| Formula | Space group | System | Method | Result |
|---|---|---|---|---|
| AgZn2GaSe4 | I-42m, #121 | - | r²SCAN+rVV10 | max. principal κL (300 K, BTE, r2SCAN) 3.14 W/mK |
| CaRuO3 | Pnma | - | r2SCAN | formation enthalpy -2.08 eV per atom |
| AlVO4 (aluminum vanadate) | P3_121, #152 | temperature: 300 | r2SCAN | c-axis phonon thermal conductivity κph at room temperature (Boltzmann transport equation, r²SCAN meta-GGA) 2.65 W/mK |
| NiNb2O6 (nickel niobate) | P4_2/mnm, #136 | (110) face | r²SCAN+U | surface energy 1.04 J/m2 |
| CeZr7O16 | P-4m2, #115 | - | r2SCAN | average volume per atom 11.6 Å³ per atom |
| Gd2ICl5 | Amm2, #38 | - | r2SCAN | formation enthalpy -2.41 eV per atom |
| BiAuO2 | C2/c, #15 | - | Meep, on r²SCAN with the gap of HSE06 | metalens zone efficiency at 633 nm 47.2 % |
| MgCd3S4 | P-43m, #215 | - | r²SCAN+rVV10 with the gap of HSE06, with independent particles | maximum refractive index over all polarization directions at a wavelength of 1550 nm 2.22 |
| TbWC2 | Pnma, #62 | - | r2SCAN | formation enthalpy -0.39 eV per atom |
| KY2CuS4 | Cmcm | - | HSE06 | theoretical min. direct gap 2.08 eV |
| Cu4Mo5O17 | P-1, #2 | - | r²SCAN+U | largest eigenvalue of κ_lat (r2SCAN+U, phonon BTE, T = 300 K) 1.33 W/mK; Λ50 (r2SCAN+U phonon BTE, 300 K) 22.7 nm; 4-phonon to total scattering rate ratio τ_4ph⁻¹/τ_tot⁻¹ for heat-carrying modes (phonon BTE, r2SCAN+U, 300 K) 15.2 % |
| RhBO3 | R-3c, #167 | - | PBE0 | average volume per atom 8.9 Å³ per atom |